Calculated properties

- monoclinic YSc2AlN4 (010) surface in Cm, thickness t = 6.3 Å: revPBE IP 3.25 eV